r2SCAN+rVV10//rev-vdW-DF2 predicts that CH3C(CH2)CH3_ads on tungsten (110) (remark: the same calculation in rev-vdW-DF2 missed its lab check on binding energies) has an adsorption free energy in the harmonic approximation at 200 °C and 10 Pa of -0.75 eV, an adsorption free energy in the harmonic approximation at 300 °C and 10 Pa of -0.47 eV and an adsorption free energy in the harmonic approximation at 400 °C and 10 Pa of -0.19 eV.

HSE gives hydrogen interstitial in a-In2O3 (electron chemical potential at the CBM, ½H2 as the reservoir) (remark: a learned potential made the glass; the activation energy is too high, to judge by measurements) a standard deviation over samples of the lowest formation energy plus long-range migration barrier, charge +1 of 0.09 eV.

r2SCAN with HSE06 band edges gives chromium at an interstitial site (Cr_i) in ordered Hf0.5Zr0.5O2 (Cmmm) (at the chemical-potential limit giving the lowest formation energy, Δμ(Cr) = 0 eV (elemental reference)) (remark: a lower state may be missing; not checked against measurements) a defect formation energy at the valence band maximum (q = +3) of -8.67 eV, a defect formation energy at the valence band maximum (q = +2) of -5.17 eV, a defect formation energy at the valence band maximum (q = +1) of -0.85 eV, a defect formation energy at the valence band maximum (q = 0) of 3.73 eV and a defect formation enthalpy with the Fermi energy at midgap of -0.72 eV.

PBEsol on HSE06 geometries predicts that oxygen at an interstitial site (O_i) in beta-Si3N4 (q = +1, S = 1/2, approximately C1 symmetry) has a total spin population on the N atoms of 0.76 electrons, a total spin population on the O atoms of 0.20 electrons and a total spin population on the Si atoms of 0.04 electrons.